the reaction AlH3Cl* → AlH3* + Cl* on Mo(110) by optB88-vdW//rev-vdW-DF2 (remark: the same calculation in rev-vdW-DF2 missed its lab check; a bond is so stretched that an adsorbate may be little more than its pieces) -> Ea from the adsorbed reactant 0.27 eV
CH3NH2* → CH3NH* + H* on W(110) by optB88-vdW//rev-vdW-DF2 (remark: the same calculation in rev-vdW-DF2 missed its lab check) -> Ea from the adsorbed reactant 0.91 eV, transition-state level on the energy profile, with the gas-phase reactant as zero -0.49 eV
elementary step AlH(CH3)2Cl* + * → AlH(CH3)2* + Cl* on RuAl(100) with Al termination by optB88-vdW//rev-vdW-DF2 (remark: the same calculation in rev-vdW-DF2 missed its lab check) -> Ea from the adsorbed reactant 0.08 eV
CH3NHCCH2* → CH2CNHCH2* + H* on Ru(0001) by r2SCAN+rVV10//rev-vdW-DF2 (remark: the same calculation in rev-vdW-DF2 missed its lab check) -> Ea from the adsorbed reactant 0.68 eV
CH3CHC* → CH2CHC* + H* on Ir(211) by RPBE//rev-vdW-DF2 -> Ea from the adsorbed reactant 0.78 eV
reaction Ti(NH3)(Cp)* → Ti(NH3)* + (Cp)* on N/Ti-terminated TiN(100) by RPBE//rev-vdW-DF2 -> Ea from the adsorbed reactant 1.84 eV
reaction Ti(CH3CH(CH3)O)3* → Ti(CH3CH(CH3)O)2* + CH3CH(CH3)O* on Si-terminated C49-TiSi2(021) (axes a < c < b) by RPBE//rev-vdW-DF2 -> Ea from the adsorbed reactant 0.29 eV
the reaction MoO(NH)Cl* → MoOCl* + NH* on Mo/N-terminated β-Mo2N(001) by rev-vdW-DF2 (remark: this method missed its lab check) -> Ea from the adsorbed reactant 0.88 eV
SiH2OC(CH3)(CHC(CH3)(O))(a) → SiHOC(CH3)(CHC(CH3)(O))(a) + H(a) on rhodium(211) by RPBE//rev-vdW-DF2 -> Ea from the adsorbed reactant 0.01 eV
reaction SiH3OC(CH3)(CHC(CH3)(O))* → SiH2OC(CH3)(CHC(CH3)(O))* + H* on Sc/Si-terminated ScSi(010) (axes c < a < b) by rev-vdW-DF2 (remark: this method missed its lab check; the program warned about an electronic state; a lower, chelated state may have been missed; it probably has a faster way to split) -> Ea from the adsorbed reactant 0.46 eV
elementary step CH3OH* + * → CH2OH* + H* on Mo5Si3(110) with Si termination by optB88-vdW//rev-vdW-DF2 (remark: the same calculation in rev-vdW-DF2 missed its lab check) -> Ea from the adsorbed reactant 1.04 eV, transition-state level on the energy profile, with the gas-phase reactant as zero 0.37 eV
elementary step *SiIN(C(CH3)(NCH(CH3)2))(CH(CH3)2) → *SiI + *iPr-amd on the Si termination of CoSi2(111), iPr-amd: N,N'-diisopropylacetamidinate by RPBE//rev-vdW-DF2 -> Ea from the adsorbed reactant 1.41 eV
CH3C(CH)O* → CH3CCH* + O* on Ni/Si-terminated NiSi(111) by optB88-vdW//rev-vdW-DF2 (remark: the same calculation in rev-vdW-DF2 missed its lab check) -> Ea from the adsorbed reactant 1.04 eV
reaction Ni(iPr-amd)2* → Ni(CH3CH(CH3)NC(CH3)NC(CH3)CH3)(iPr-amd)* + H* on Al/Ni-terminated NiAl(110), iPr-amd: N,N'-diisopropylacetamidinate by rev-vdW-DF2 (remark: this method missed its lab check) -> Ea from the adsorbed reactant 1.16 eV, transition-state level on the energy profile, with the gas-phase reactant as zero -0.91 eV
splitting of the HF adsorbate into fluorine and hydrogen adatoms on the silicon-terminated (011) face of PtSi (unit-cell edges b < a < c) by r2SCAN+rVV10//rev-vdW-DF2 (remark: the same calculation in rev-vdW-DF2 missed its lab check) -> Ea from the adsorbed reactant 0.22 eV, transition-state level on the energy profile, with the gas-phase reactant as zero -0.04 eV
SiH3SiH2SiH2* dissociation to SiH2SiH2* + SiH3* on Si-terminated MoSi2(112) (tetragonal phase) by r2SCAN+rVV10//rev-vdW-DF2 (remark: the same calculation in rev-vdW-DF2 missed its lab check) -> Ea from the adsorbed reactant 0.85 eV